Ti2Ga2O7 [C2/m, #12] by DD-r2SCANH -> calculated energy band gap 5.45 eV
MgMoNbC [P-3m1, #164] by rev-vdW-DF2 -> calculated energy band gap 0.00 eV